First-principles data

Crystal  Case  Method  Remark  Harmonic wavenumber [cm^-1]
α-cristobalite SiO2(101) with 4.9 single silanols per nm²  band of the rock of CH2 bonded to C and Ru (mixed with the wag of CH2 bonded to C and Ru; one mode per cell) at the reacting site after the step O-H* + Ru(EtCp)(dmpd) → O-Ru(dmpd)* + EtCpH (dmpd = 2,4-dimethylpentadienyl), 1.6 nm² cell  rev-vdW-DF2  such values missed their lab check in r2SCAN+rVV10; the product may have lower forms  994